Simulation summary

Crystal; Space group; System; Method; Remark; low-frequency dielectric constant; measured
Ba2SrUO6; R-3; -; r²SCAN; -; 21.1; -
KSbF₆; Fm-3m, no. 225; +1% [001] uniaxial strain; GGA-PBEsol; -; 3.2; -
Rb3SiTe3; C2/m; -; GGA-PBEsol; -; 8.6; -
Lu₂Cu₂SrPbTe₆; Amm2, no. 38; -; GGA-PBEsol; doubtful; 34.4; -
Li₂SiO₃; Cmc2₁, no. 36; -; GGA-PBEsol; -; 6.3; static permittivity = 6.7 (1 kHz to 10 MHz)
Li₂CN₂; I4/mmm, no. 139; +1% (001) biaxial strain; LDA; -; 5.0; -
ordered Mg₀.₅Zn₀.₅Se; R3m, no. 160; -; r²SCAN; -; 8.1; -
Sr₂Ag₂SeTeF₂; Cm, no. 8; -; GGA-PBEsol; doubtful; 15.4; -
ZnAl₄P₄S; R3m, no. 160; -; GGA-PBEsol; -; 10.4; -
Li₃SbSSe₃; R3m, no. 160; -; GGA-PBEsol; -; 4.9; -
scheelite-type NaO₄I; -; -0.5% (001) biaxial strain; GGA-PBEsol; -; 9.3; unstrained NaO4I (scheelite structure, I41/a): static permittivity = 6.3 (polycrystal, 298 K)
C₂₀H₂₈F₂O₄; P2₁/c, no. 14; -; r²SCAN+D3(BJ); -; 2.7; -
InGaCdO₄; R3m, no. 160; -; GGA-PBEsol; doubtful; 11.9; -
Ba2PbWO6; C2/m; -; GGA-PBEsol; -; 73.3; -
ordered Ge₀.₂₅Si₀.₇₅O₂; Cmmm, no. 65; -; GGA-PBEsol; -; 11.5; -
vacancy-ordered double perovskite Rb₂PtCl₆; -; -0.5% (001) biaxial strain; r²SCAN; -; 5.6; -
InYAl₂N₄; P3m1, no. 156; -; GGA-PBEsol; -; 11.8; -
Li₄UO₅; I4/m, no. 87; +1.5% (001) biaxial strain; GGA-PBEsol; -; 17.3; -
C₇H₄F₂Se; P2₁/m, no. 11; -; r²SCAN+D3(BJ)-ATM; -; 4.6; -
RbIrS2; P-3m1; -; GGA-PBEsol; -; 11.0; -
AuRhO₂; P6₃/mmc, no. 194; -; N12; doubtful; 15.0; -
rock salt NaCl; Fm-3m, no. 225; +2.25% (110) biaxial strain; LDA; -; 5.8; unstrained NaCl (halite, Fm-3m): static permittivity = 5.9 (at 1 MHz)
NaNCO; R3m, no. 160; -; GGA-PBEsol; -; 4.4; -
BeZnSeTe; Pmm2, no. 25; -3% biaxial strain in (010), no Poisson relaxation; r²SCAN; -; 8.8; -